[GGA-PBEsol] lone bismuth adatom on monolayer WSe2 (remark: the same calculation in r2SCAN+rVV10 missed its lab check on metal adatoms; a closer site of lower spin may have been missed): adsorption energy referenced to the isolated gas-phase atom (negative if bound) = -0.260 eV
[r2SCAN+rVV10 on rev-vdW-DF2 geometries] bare monoclinic ZrO2(-111), ordered monolayer of the thiol C11H25NS (R-SH → RS* + H*, R = 11-aminoundecyl, H* on a surface anion) (remark: not checked against measurements; a small difference, which magnifies errors; at one density or more, protons moved, so the layer isn't quite the equation's product): incremental reaction energy per added molecule (2.25 → 4.51 nm⁻², negative if exothermic) = -1.8 eV
[rev-vdW-DF2] bare TiN(100), ordered monolayer of the sulfonic acid C10H5F17O3S (R-SO3H → RSO3* + ½ H2, R = 1H,1H,2H,2H-perfluorodecyl), 2.8 molecules per nm², 1 per cell (remark: this kind of calculation missed its lab check): height of the monolayer's topmost atom above that of the uncoated surface, excluding hydrogen atoms = 12.9 Å
[DD-PBE0 on HSE06 geometries] α-aluminium oxide, hafnium substitutional on aluminum neighboring an oxygen monovacancy, charge -2, spin 1/2, about C1 symmetry, nucleus: Hf with 5 O at 2.10 to 2.33 Å, part of the defect and with the most spin (remark: hardly checked against measurements for such a metal; the orbital term is left out, and may be large; the isotropic part lacks core polarization): A_iso(¹⁷⁷Hf) = -10.5 MHz, ¹⁷⁷Hf anisotropic hyperfine parameter b (A∥ = a + 2b) = -12.9 MHz
[r2SCAN+rVV10 on rescaled PBEsol geometries] Rh in Fm-3m, triangular 6-atom Rh islands on the (111) surface, unreconstructed, one layer high on the crystal's own sites, 6×6 cell, one bounded by A steps (square microfacets) and one by B steps (triangular microfacets) (remark: not checked against measurements; run without spin, though the metal is nearly magnetic; includes the corners and the periodic images): energy of the A-step island relative to the B-step island = 312 meV, island energy difference ΔE (A-type minus B-type steps) normalized by the perimeter in atomic spacings = 30.0 meV
[r²SCAN] argutite (germanium oxide), aluminum substitutional on germanium neighboring an arsenic substitutional on germanium, defect charge of 0: Q_Ge (Bader, single atom at r = 4.2 Å from the defect centre) = 2.58 e, Q_Ge (Bader, single atom at r = 4.3 Å from the defect centre) = 2.58 e
[r2SCAN on r2SCAN+rVV10 geometries] bare (010) surface of NiSi (space group Pnma, b < a and b < c), C atom (in C8H24N4Ta; bonded to 3 H and N; one of 8 alike) of reacted Ta(NMe2)5 (split into C8H24N4Ta (on Ni and Si) and C2H6N (on Ni and Si)), 0.44 nm⁻² coverage (remark: the thin slab distorts; the surface is metastable, as it has a lower form; other products may be lower): initial-state Bader charge of C (no core hole) = 0.32 e, initial-state C 1s CLS range over like atoms (max − min) = 0.31 eV
[PBEsol on HSE06 geometries] SiO2/Si(110), interstitial H (charge +1; 1.7 Å into the Si from the interface; nearest its centre are H at 0.0 Å, Si at 1.6 Å and Si at 1.6 Å) in a stack (remark: atoms' shifts narrowly missed their lab check; one small model of the interface): defect-induced ΔEB(Si 2p) (initial state, one atom 1.6 Å from the defect center, lower of 2 distinct values there) = 1.15 eV, defect-induced chemical shift of the silicon 2p binding energy (initial state, one atom, higher-valued of 2 environments at 1.6 Å from the defect centre) = 1.25 eV, initial-state O 1s XPS shift produced by the defect at a single atomic site 2.5 Å from its center = 0.86 eV, initial-state O 1s XPS shift produced by the defect at a single atomic site 2.6 Å from its center = 0.88 eV, initial-state Si 2p XPS shift produced by the defect at a single atomic site 2.7 Å from its center = 0.48 eV, initial-state Si 2p XPS shift produced by the defect at a single atomic site 2.9 Å from its center = 0.50 eV
[ωB97M-V//r2SCAN+rVV10] α-cristobalite SiO2(101) with 4.9 single silanols per nm², reaction O-Mn(EtCp)* + NH3 → O-Mn(NH2)* + EtCpH (co-reactant's ligand exchange; following O-H* + Mn(EtCp)2 → O-Mn(EtCp)* + EtCpH; the grafted Mn is bonded to one O and one OH of the surface), 1.63 nm² cell (remark: not checked against measurements): E_ads of the unreacted molecule (negative = bound) = -0.99 eV, energy change from the separated reactants to the separated products, at the energetically preferred site found = 0.76 eV
[r2SCAN+rVV10] H-terminated 2×1 diamond(100) surface (one H per dimer atom) carrying 2.0 adsorbed HF per nm², lateral cell area of 1.01 nm² (remark: a rebuilt layer, which a real surface needn't reach; from a provisional projection): mean F-C ICOHP for added F bonded to 1 C = -10.26 eV, mean F-C bond order (ICOBI) for added F bonded to 1 C = 0.79
[LC-ωPBE-D3(BJ)/SMD//B3LYP-D4] aqueous cleavage of the Si-O bond of Si(OH)3-OB(OH)2 (a cluster model of borosilicate glass) by HO2⁻ (keeping its O-O bond), extra explicit waters: 3, etchant: 1 M, mechanism: associative (remark: this method missed its lab check): ΔGRC relative to isolated reactants (T = 25 °C) = -18.7 kJ mol⁻¹, ΔG of TS1 for Si-O bond formation at 25 °C with respect to the separate reactants = 18.0 kJ mol⁻¹, Gibbs free energy of the intermediate (adduct) relative to the separated reactants at 25 °C = -0.9 kJ mol⁻¹, Gibbs free energy ΔG at 25 °C of the second transition state, in which the Si–O bond breaks and H is transferred, referenced to infinitely separated reactants = 38.7 kJ mol⁻¹, G(product complex) − G(separated reactants) at 25 °C = 4.8 kJ mol⁻¹
[r2SCAN with semicore states] a-InGaZnO (In:Ga:Zn = 1:2:1), O atom (bonded to 1 In, 2 Ga and 1 Zn at 1.90 to 2.23 Å), quenched structure 5, no defects (remark: such values missed their lab check; a learned potential made the glass): C_Q (e²qQ/h) of ¹⁷O = 2.37 MHz
[GGA-PBEsol] tantalum impurity at the CSL Σ9 (221)[1-10] symmetric tilt boundary in fcc iridium, solute coverage of one atom per 0.89 nm² (remark: only its sign in r2SCAN was checked against measurements): Rice-Wang strengthening energy per solute atom (positive = strengthening, negative = embrittling), solute in its most stable site on either fracture surface = -0.23 eV
[optB88-vdW//rev-vdW-DF2] reaction Zr(CH3)2Cp2(g) + 2 SiH4(g) → ZrSi2(s) + 6 C2H4(g) (remark: this method missed its lab check, putting depositions too far uphill): electronic reaction energy ΔEr = 1.06 eV, reaction free energy at 200 °C with each gas at 1 bar = -0.87 eV, reaction free energy at 300 °C with each gas at 1 bar = -1.35 eV, reaction free energy at 400 °C with each gas at 1 bar = -1.82 eV
[RPBE//r2SCAN+rVV10] HF-dosed β-Si3N4(0001) with 6.0 nm⁻² NH2 and 6.0 nm⁻² NH, at HF coverage 4.0 nm⁻², removal of one surface atom as SiF4(g), lateral cell area of 1.50 nm² (remark: not checked against measurements; an upper bound): E_removal (easiest site found, any ligands from the surface) = 4.00 eV
[one-shot HSE06 on r2SCAN+rVV10 orbitals and geometries] free-standing (111) slab of polar orthorhombic (Pca21) Hf0.5Zr0.5O2 with 6 cation layers, polar axis c, Hf and Zr in alternate planes, with 1 × (OH⁻ added on the positive face and H⁺ added on the negative face), doped with 1 Sr for Hf and 1 O vacancy per 45 Å² cell, dopants in the middle layers (remark: not checked against measurements; the doped film is only metastable; sensitive to the arrangement of H; the k-mesh can miss a band edge): surface ionization energy at the positive end of the polarization = 7.36 eV, ionization potential of the negatively polarized surface = 5.66 eV, depth of the conduction band minimum below the vacuum level of the positive polar face = 2.71 eV, electron affinity (negative polarization face) = 1.02 eV, computed bandgap energy (counting any surface states) = 4.64 eV
[r2SCAN+rVV10] clean Al(111), surface Al atom (bonded to 9 Al, and to Zr of the adsorbate; 0.1 Å above the adsorbate-free surface's top heavy atom; one of 2 alike) beside intact adsorbed Zr(NMe2)4, 0.91 nm⁻² coverage: shortest Al-Al bond distance = 2.81 Å, length of the longest aluminum–aluminum bond = 2.86 Å, Al(surface)-Zr(adsorbate) bond distance = 3.11 Å
[r²SCAN] Mo substituting for Ni at the Σ5 (310)[001] symmetric tilt grain boundary in fluorite NiSi2, most stable site, one solute atom per 0.92 nm²: distance from the Mo solute to the nearest Si atom = 2.46 Å, distance from the Mo solute to the nearest Ni atom = 2.75 Å, QTAIM charge of the Mo solute = 0.37 e, Hirshfeld magnetic moment of the molybdenum solute = 0.00 μ_B, site volume of the Mo solute from Voronoi tessellation = 13.1 Å^3
[r²SCAN] Si(100)-(2×1), with one H on each dimer atom, one impact of a neutral 25 eV H atom, incident along the normal, aimed at a point 0.1 Å from the highest Si atom, on a line that passes 0.58 Å from H 1.4 Å above the top and 0.10 Å from Si at the top, slab at 0 K, at the moment of the greatest force on the projectile (remark: not checked against measurements; the pseudopotentials make the closest collision's repulsion too low; one trajectory, not a mean): system potential energy measured from that of the unperturbed target and the free projectile = 20.74 eV
[rev-vdW-DF2] AlH3(N(CH3)3) adsorbed on Mo(110) precovered with 3.6 N(CH3)2 per nm², simulation cell of 1.12 nm² in the surface plane (remark: the layer rearranges into a higher form than its reference, and a lower one may exist; it may split as it lands): minimum adsorbate–surface Al–Mo distance = 2.56 Å, minimum adsorbate–surface H–Mo distance = 1.84 Å, intra-adsorbate Al–N bond length = 2.05 Å, maximum C-N bond length within the adsorbate = 1.49 Å, maximum Al-H bond length within the adsorbate = 1.79 Å
[ωB97M-V//r2SCAN+rVV10] α-AlF3(01-12), six-coordinated site, reaction Al(SCH3)3* → Al vacancy + Al(SCH3)3(g) at a top Al atom (originally bonded to 6 F), lateral cell area of 1.92 nm² (remark: not checked against measurements; a state may be metastable): desorption energy of the etching product = 4.43 eV
[harmonic transition-state theory on RPBE//rev-vdW-DF2] WCl6* dissociation into WCl5* and Cl* on the Si-terminated (112) surface of tetragonal WSi2 with 18.5 preadsorbed W atoms per nm², simulation cell of 1.24 nm² in the surface plane (remark: an adsorbed state may be short-lived; it may split as it lands; the layer is metastable; only an estimate, as no saddle converged): log10 of the forward rate constant in s⁻¹ at 200 °C = 11.5, log10 of the forward rate constant in s⁻¹ at 300 °C = 11.6, log10 of the forward rate constant in s⁻¹ at 400 °C = 11.7, log10(k_rev/s⁻¹) at 300 °C, per site at unit coverages = -24.3
[BEEF-vdW on rev-vdW-DF2 geometries] clean Au(111), ordered monolayer of the alcohol C12H26O (R-OH → RO* + ½ H2, R = dodecyl), 1-molecule cell, 4.58 molecules/nm² (remark: not checked against measurements; without the herringbone reconstruction): reaction energy per molecule relative to the uncoated surface and gas-phase molecules (negative = favorable) = 0.39 eV, Φ_bare = 5.34 eV
[RPBE on rescaled r2SCAN geometries] copper in Fm-3m, #225, Co_Cu + B_i defect complex, 108-site cell, d_pair = 3.06 Å, 3 host neighbors in common, CN(B–Cu) = 6 (remark: not checked against measurements; the lone B has another site of nearly the same energy): E_bind (> 0 attractive, < 0 repulsive) = 0.014 eV